{"formula": "W2MoS5Se", "sg": "Cm", "xc": "r²SCAN", "remark": "doubtful: it includes the strain energy of another functional's geometry", "formation energy per atom [eV atom⁻¹]": -0.9}
{"formula": "Hf-Ir-Al compound HfIr4Al3", "sg": "P4/mmm", "xc": "r²SCAN", "formation energy per atom [eV atom⁻¹]": -1.0}